DFT results

Task: estimate the r2SCAN meta-GGA result for CuSrBa₃O₅ [Cmcm, #63].
Answer: formation energy ΔE_cp relative to the most competing phases 36 meV per atom

Q: What does r2SCANh give for AlCdPS [Pmn2₁, #31]?
A: The formation energy ΔE_cp relative to the most competing phases is -10 meV per atom.

Task: estimate the r2SCAN meta-GGA result for CoKH₈ [I-4m2, #119].
Answer: formation energy ΔE_cp relative to the most competing phases 81 meV per atom

Q: What does r2SCAN+rVV10 give for WCrF₆ [R-3, #148]?
A: The formation energy ΔE_cp relative to the most competing phases is 150 meV per atom.

Q: What does r2SCAN meta-GGA give for Ir₂RhMnSi₂ [P2₁/m, #11]?
A: The formation energy ΔE_cp relative to the most competing phases is 3 meV per atom.

Q: What does r2SCAN meta-GGA give for CoMnSi [P-62m, #189]?
A: The formation energy ΔE_cp relative to the most competing phases is 24 meV per atom and the N(E_F) is 0.48 per eV per atom.

Task: estimate the HSE06 hybrid DFT result for CdNa₂O₂ [Pna2₁, #33].
Answer: formation energy ΔE_cp relative to the most competing phases 20 meV per atom

Task: estimate the r2SCAN meta-GGA result for BaMn3NiP3 [P4/nmm].
Answer: formation energy ΔE_cp relative to the most competing phases 69 meV per atom and N(E_F) 0.26 per eV per atom

Q: What does r2SCAN+U give for FeF4 [Fdd2]?
A: The formation energy ΔE_cp relative to the most competing phases is 37 meV per atom.

Q: What does DFT (PBE) give for Fe₂MnP₆ [Pnnm, #58]?
A: The formation energy ΔE_cp relative to the most competing phases is 19 meV per atom and the N(E_F) is 0.28 per eV per atom.

Q: What does r2SCAN+rVV10 give for TaAgCl₇ [P-1, #2]?
A: The formation energy ΔE_cp relative to the most competing phases is 31 meV per atom.

Q: What does r2SCAN meta-GGA give for Tc₃Nb₃Rb₂Te₆ [Pm, #6]?
A: The formation energy ΔE_cp relative to the most competing phases is 42 meV per atom and the atomization energy per atom is 4.47 eV per atom.

Q: What does r2SCAN+U give for Ni₆SiO₈ [Fm-3m, #225]?
A: The formation energy ΔE_cp relative to the most competing phases is 16 meV per atom.

Q: What does r2SCAN meta-GGA give for DyRh4In3 [I4/mmm]?
A: The formation energy ΔE_cp relative to the most competing phases is 14 meV per atom and the N(E_F) is 0.25 per eV per atom.

Q: What does r2SCAN meta-GGA give for Ba₃SiO₃ [Cmcm, #63]?
A: The formation energy ΔE_cp relative to the most competing phases is 14 meV per atom.

Task: estimate the r2SCAN+rVV10 result for SnSi₃S₈ [P1, #1].
Answer: formation energy ΔE_cp relative to the most competing phases 30 meV per atom

Q: What does r2SCAN+D4 give for Al₂Hg₅Br₈ [P-1, #2]?
A: The formation energy ΔE_cp relative to the most competing phases is -4 meV per atom.

Task: estimate the r2SCAN meta-GGA result for OsNiRe₂ [Ama2, #40].
Answer: formation energy ΔE_cp relative to the most competing phases 35 meV per atom

Q: What does r2SCAN+rVV10 give for TiCrO₃ [P-1, #2]?
A: The formation energy ΔE_cp relative to the most competing phases is 24 meV per atom.

Q: What does r2SCAN+rVV10 give for Hg₃TeBr₆ [P1, #1]?
A: The formation energy ΔE_cp relative to the most competing phases is 36 meV per atom.

Q: What does DFT (PBE) give for Na₃O₂H₂Br [P2₁/m, #11]?
A: The formation energy ΔE_cp relative to the most competing phases is 19 meV per atom.

Task: estimate the r2SCAN meta-GGA result for Li4Fe6O11 [C2].
Answer: formation energy ΔE_cp relative to the most competing phases 46 meV per atom

Q: What does r2SCAN+U give for Fe2AuF3 [C2]?
A: The formation energy ΔE_cp relative to the most competing phases is 454 meV per atom.

Q: What does DFT (PBE) give for Hf₃Lu₂La₂O₁₂ [P-1, #2]?
A: The formation energy ΔE_cp relative to the most competing phases is 49 meV per atom.